When the reactant complex of the gas-phase protolysis WH(CH3O)Cp2 + CH3OH → W(CH3O)2Cp2 + H2 (singlet) is calculated with ωB97X-D3(BJ), the hydrogen–hydrogen distance for the bond formed by the reaction is 2.59 Å and the Mayer bond index for the H-H bond formed by the reaction is 0.00.